Calculated properties

compound & symmetry & case & theory & result \\
\hline
TiCu4ZnAl2 & No. 123 & Li-on-Zn substitution, 1 in 4 & DFT-PBEsol & density of states within about 0.4 eV of the Fermi energy 0.387 states/eV per atom \\
Sc3Al3N2O6 & No. 12 & neutral Sc vacancy (6-fold site), 28-atom cell, from the pure elements & DFT (r2SCAN) & formation energy E_f 10.0 eV \\
YScAu2Ge2 & No. 156 & - & DFT-PBEsol & atomic volume 19 Å³/atom \\
Cu3Ag2Cd & No. 65 & - & rMS-RPBEl & density of states within about 0.4 eV of the Fermi energy 0.288 states/eV per atom \\